Simulation summary

Crystal; Symmetry; System; Theory; E_surf [J m⁻²]
Cs3TiS3(001) surface; Cmce; -; DFT-r2SCAN; 0.18
V32N3(101) surface; P2/m; -; DFT-r2SCAN; 2.85
Na2LuBiTe4; P2/m; (10-1) surface; r²SCAN+rVV10; 0.42
MgAl2Te4(0001) surface; P63mc; -; r²SCAN+rVV10; 0.11
Ni2AlSi3(110) surface; Pn-3m; without spin polarization; DFT-r2SCAN; 1.61
Na2SbOF5(100) surface; Pmn21; -; r²SCAN+rVV10; 0.34
Ho3Cu3AlSi2; P-62m; (11-20) surface; DFT-r2SCAN; 1.57
Ti2TaC2N(10-13) surface; P63/mmc; -; DFT-r2SCAN; 2.81